Simulation summary

Formula, Symmetry, Case, expt., Theory, Remark, Result
a-Co50W50, -, "liquid-quenched, initial magnetic moments all aligned", -, PBEsol, a learned potential made the glass, typical Co–Co nearest-neighbor distance 2.35 angstrom; typical distance from Co to its nearest W neighbor 2.42 angstrom; typical W–W nearest-neighbor distance 2.63 angstrom
c-Si, -, "aluminum interstitial defect, q = +2, S = 1/2, n_def = 1 × 10²⁰ cm⁻³, no scattering by free electrons or holes", -, HSE06 (partly with r²SCAN force constants) + T-matrix and Boltzmann transport, the same calculation in r2SCAN missed its lab check on dopants that give free carriers; leaves out scattering by the defect's spin or reorientation, mean defect scattering rate of 1 THz phonons 0.034 ns⁻¹; mean defect scattering rate of 1.5 THz phonons 0.21 ns⁻¹; mean defect scattering rate of 2 THz phonons 0.91 ns⁻¹; mean defect scattering rate of 3 THz phonons 19 ns⁻¹; mean defect scattering rate of 4 THz phonons 78 ns⁻¹; mean defect scattering rate of 6 THz phonons 66 ns⁻¹
monoclinic HfO2, #14, "silicon on the hafnium site adjacent to lanthanum on the hafnium site, charge 0, spin 1/2, about C1 symmetry, nucleus: Si with 5 O at 1.67 to 1.84 Å, part of the defect, 2.99 Å from the atom with the most spin", -, PBEsol on HSE06 geometries, "a lower, rearranged state exists; the isotropic part lacks core polarization", A_iso(²⁹Si) 14.7 MHz; ²⁹Si dipolar hyperfine coupling T (A∥ = a_iso + 2T) -0.40 MHz
ZnInGaO4, R3m, "Ir on Zn's site, ordered model, charge +3, no free-carrier scattering, 1e20 defects/cm³", -, HSE06 (partly with r²SCAN force constants) + T-matrix and Boltzmann transport, "the same calculation in r2SCAN missed its lab check on dopants that give free carriers; the defect's scattering is probably a little low; the real, disordered material conducts heat much less well", phonon thermal conductivity normal to the c-axis at 300 K 18.1 W/(m·K); lattice contribution to the thermal conductivity in the c direction at 300 K 13.3 W/(m·K)
otherwise H-covered Ge(001) with a (2×1) reconstruction, -, "reaction GaCl3(g) → GaCl2* + Cl* (dissociative adsorption; GaCl2 goes to the Sn atom and Cl to the Ge atom) at the two atoms of one dimer (bare Ge and bare Sn), 2.56 nm² supercell", -, rev-vdW-DF2//r²SCAN+rVV10, not checked against measurements, "energy of adsorption before reaction, with negative values for bound states -1.64 eV; reaction energy at the most stable site found, from separated reactants to product -1.65 eV"
hydroxylated anatase TiO2(001) slab with 4.7 terminally bound OH per nm² of surface, -, "surface O atom (bonded to O and 3 Ti; 1.8 Å below the adsorbate-free surface's top heavy atom) beside reacted F2 (split into 2 × F (on Ti)), coverage 0.78 × 10¹⁴ cm⁻²", -, r²SCAN+rVV10, the real surface's full reconstruction is left out; other products may be lower, O-O bond distance 1.45 angstrom; length of the shortest oxygen–titanium bond 2.07 angstrom; largest bond length d(O–Ti) 2.29 angstrom
RhAl, #221, "randomly distributed Ni_Rh substitutional defects, 11.8 defects per 100 lattice sites, i.e. 24% of the Rh sublattice, static lattice, directionally averaged", -, LDA + Kubo-Greenwood on PBEsol geometries, -, residual (zero-temperature) resistivity 31.9 μΩ cm; specific residual resistivity of the defects ρ0/c 2.7 μΩ cm per % of sites
reaction Hf(CH3O)(MeCp)2(NH3)* → Hf(CH3O)(MeCp)2* + NH3* on Hf/N-terminated HfN(100), -, -, -, rev-vdW-DF2, this method puts whole depositions too far uphill, energy of reaction with all species adsorbed separately -0.71 eV
reaction Rh(Me-amd)(CO)2* → Rh(Me-amd)(CO)* + CO* on Rh(111) precovered with 5.1 C2H5 per nm², -, "1.57 nm² cell, Me-amd: N,N'-dimethylacetamidinate", -, harmonic transition-state theory on optB88-vdW//rev-vdW-DF2, "the same calculation in rev-vdW-DF2 missed its lab check on clean surfaces' barriers; a ligand is bound by another atom than usual; may be too fast, as any rise to the separated fragments isn't counted", decadic logarithm of the forward rate coefficient in s⁻¹ at 200 °C 12.4; decadic logarithm of the forward rate coefficient in s⁻¹ at 300 °C 12.6; decadic logarithm of the forward rate coefficient in s⁻¹ at 400 °C 12.7
amorphous Al2O3 on amorphous InGaZn4O7, -, Ga atom (bonded to 4 O at 1.83 to 1.90 Å; 3.0 Å from the defect's centre; 3.5 Å into the amorphous InGaZn4O7 from the interface) at an O vacancy (charge +2; 1.0 Å into the amorphous InGaZn4O7 from the interface) in a stack, -, HSE06 ΔSCF, atoms' shifts narrowly missed their lab check; one small model of the interface; includes a wider rearrangement of the stack, Ga 2p binding energy shift relative to the average inside the defect-free amorphous InGaZn4O7 0.29 eV
amorphous In-Ga mixed oxide with a molar In-to-Ga ratio of 1:2, -, "In atom (neighbours O at 2.12, 2.12, 2.15, 2.20, 2.23 and 2.38 Å; nearest metal Ga at 3.07 Å; 2.59 Å from the defect) at interstitial H (charge +1; as a hydroxyl; nearest metals Ga at 2.4 Å, Ga at 2.5 Å, In at 2.6 Å, Ga at 2.9 Å and In at 3.3 Å)", -, HSE06 ΔSCF on r²SCAN geometries, "not checked against measurements; a learned potential made the glass; includes a lasting rearrangement of the glass; without the cell's charged background, about 0.2 eV higher per unit of positive charge", In 3d core-level binding energy shift relative to the In average in the defect-free film -0.22 eV
AlSb, F-43m, "Sb on Al's site at the Sb core of the 30° Shockley partial, Burgers vector 1/6⟨112⟩, line along ⟨110⟩, glide plane (111), core structure: glide set, with its core atoms paired along the line, one defect per 17.5 Å of line", -, r2SCAN, "this method missed its lab check in Si; includes the potential of a charged line, which depends on the cell", "defect–dislocation binding energy at midgap EF, q = -2 at the core and q = +1 in the bulk, positive for attraction 1.03 eV; defect–dislocation interaction energy at defect charge q = +2, with attraction counted as positive -0.10 eV; defect–dislocation interaction energy at defect charge q = +1, with attraction counted as positive 0.21 eV; defect–dislocation interaction energy at defect charge q = -1, with attraction counted as positive 1.57 eV; defect–dislocation interaction energy at defect charge q = -2, with attraction counted as positive 2.55 eV"
wurtzite AlN, P63mc, "Ca on Al's site next to O on N's site, charge +1, spin 1/2, about C1 symmetry, nucleus: Al with 4 N at 1.86 to 1.94 Å, 1.94 Å from the atom with the most spin", -, HSE06, -, e²qQ/h of ²⁷Al 9.26 MHz; asymmetry of the EFG tensor 0.49; ∫(ρ↑ − ρ↓) dV over the atom's Voronoi cell -0.001 electrons; s-orbital spin population in the atom's PAW sphere -0.002 electrons; p-orbital spin population in the atom's PAW sphere -0.005 electrons; atomic d spin population ρd (PAW sphere) 0.003 electrons
the gas-phase protolysis Ir(cod)Cp + HI → Ir(cod)I + CpH, -, "cod: 1,5-cyclooctadiene", -, ωB97X-D3(BJ), -, "entropy of activation at 298 K with respect to the free reactants (singlet channel, 1 bar standard state) -154.5 J/(mol K); ZPE correction to the singlet barrier height measured from the isolated reactants 10.5 kJ mol⁻¹"
Ni(354) surface, #225, "miscut from (111), without reconstruction", Ni (Fm-3m): work function = 5.35 eV, PBEsol, not checked against measurements, E_vac − EF 4.9 eV
H2O2 adsorbed on Ir(111) precovered with 2.5 Me-amd per nm², -, "1.61 nm² cell, Me-amd: N,N'-dimethylacetamidinate", -, optB88-vdW//rev-vdW-DF2, the same calculation in rev-vdW-DF2 missed its lab check on clean surfaces, Ead (negative = bound) -0.95 eV
wurtzite GaN, #186, "iron on the gallium site adjacent to boron on the gallium site, charge 0, spin 5/2, about C1 symmetry, nucleus: Ga with 4 N at 1.94 to 1.95 Å, 3.22 Å from the atom with the most spin", -, r²SCAN on HSE06 geometries, the isotropic part lacks core polarization; in a test radical the isotropic part was over 25% off the all-electron value, ⁶⁹Ga isotropic hyperfine coupling 8.06 MHz; ⁶⁹Ga anisotropic hyperfine parameter b (A∥ = a + 2b) 1.07 MHz
gas-phase dissociation Te(NHMe)(NEtMe) → Te(NHMe) + NEtMe, -, -, -, B2GP-PLYP-D3(BJ)//ωB97X-D3(BJ), not checked against measurements, 0 K bond dissociation energy 1.79 eV
BF3 adsorbate on a substrate-free WSe2 monolayer, -, 0.66 intact molecules per nm², -, RPBE-D3//r²SCAN+rVV10, not checked against measurements, "energy of adsorption, negative when adsorption is favorable -0.20 eV"
"bare Si0.5Ge0.5(100), with buckled dimers (p(2×2))", -, "recoil ejection of Si from the surface, kick along the outward normal to the Si atom, which has 3 Si-Ge and 1 Si-Si bonds to the surface and lies 1.55 Å below the highest atom, 1.22 nm² cell at 0 K, one trajectory after a recoil of 9.686 eV", -, r²SCAN molecular dynamics, -, E⊥(Si) at t = 6.72 fs 8.65 eV; E⊥(Si) at t = 14.07 fs 6.71 eV; E⊥(Si) at t = 20.79 fs 5.53 eV; E⊥(Si) at t = 29.3 fs 4.80 eV; E⊥(Si) at t = 38.2 fs 4.13 eV; E⊥(Si) at t = 49.73 fs 3.00 eV
4H-SiC, P63mc, "Rh on Si's site, 4H polytype, charge -2, spin 3/2, on the hexagonal site of Si, about C3v symmetry, nucleus: C with 3 Si at 1.82 Å and 1 Rh at 2.09 Å, 2.09 Å from the atom with the most spin", -, r²SCAN on HSE06 geometries, -, ∫(ρ↑ − ρ↓) dV over the atom's Voronoi cell 0.172 electrons
AlAs (F-43m) with Se on 1.56% of the As sites (3.4×10²⁰ cm⁻³), -, "periodic array of neutral dopants, at the undoped r2SCAN lattice, no spin-orbit coupling", -, LAK on r²SCAN geometries, not checked against measurements, height of the Fermi level above the conduction band bottom in the undoped crystal with the same free-electron density and a uniform neutralising background 0.198 eV
orthorhombic (Pca2_1) Hf0.5Zr0.5O2(001) ferroelectric capacitor with Mo(110) electrodes at zero bias, -, "8 cation planes thick, ordered alloy, bcc Mo strained to fit the film, abrupt single-domain model, polarization counted from cubic fluorite, with V in place of all the outermost cations and 1/2 O added for each outermost cation at its top interface, at the bottom electrode", -, PBEsol with a finer k-mesh on r²SCAN+rVV10 geometries, the same calculation in r2SCAN+rVV10 missed its lab check; sensitive to spin; includes any change in the interface's bonding, Φn(P away from electrode) − Φn(P toward electrode) 0.20 eV
gaseous SiOBr, -, name: bromooxosilicon, -, binary-encounter-Bethe (BEB) theory on G0W0 levels//ωB97X-D3(BJ), not checked against measurements, total ionisation cross section σ_ion for 12 eV electrons 0.183 Å²; total ionisation cross section σ_ion for 15 eV electrons 1.33 Å²; total ionisation cross section σ_ion for 20 eV electrons 3.41 Å²; total ionisation cross section σ_ion for 30 eV electrons 6.10 Å²; total ionisation cross section σ_ion for 50 eV electrons 8.20 Å²; total ionisation cross section σ_ion for 70 eV electrons 8.57 Å²